{"compound": "Ba2ThS6", "space_group": "P42/nmc", "system": "(100) surface, 5.5 Å film", "method": "HISS", "remark": "doubtful: it includes the strain energy of another functional's geometry", "surface energy [J/m2]": 0.44}